Computed values

- Mg3Ir2P2 in Cmcm, #63: GGA-PBEsol line resistivity at 8 nm linewidth and 300 K (square cross-section, spin-orbit effects included) 80.0 micro-ohm cm
- HgSb2 in P-3m1: GGA-PBEsol line resistivity at 8 nm linewidth and 300 K (square cross-section, spin-orbit effects included) 43.4 micro-ohm cm
- Sc2HfN3 in P-3m1, #164: GGA-PBEsol line resistivity at 8 nm linewidth and 300 K (square cross-section, spin-orbit effects included) 28.0 micro-ohm cm